First-principles data

P hopping along Si¹⁺-Si¹⁺-O at a Si(110)/SiO2 interface, model A (entry 29: Si-Si 2.38 Å, Si-O-Si 143°) at -1.2% strain was studied in hybrid DFT (HSE06), where its energy change in the hop equals 0.720 eV.

Within r2SCAN (CP2K, relaxed, arrangements: 3), the Si atom jump along Si(1+)–Si(1+)–O (entry 61, d(Si–Si) = 2.31 Å, θ(Si–O–Si) = 150°) in Si(110)/SiO<sub>2</sub> interface model A at a strain of -0.1% is found to have an energy change in the hop of -2.19 eV.